Calculated properties

La4CuMn3O12 (P-1)
functional: r2SCAN
net spin moment: 0.5 μ_B/atom

beta-lanthanum metal
functional: r2SCAN
net spin moment: 0.0 μ_B/atom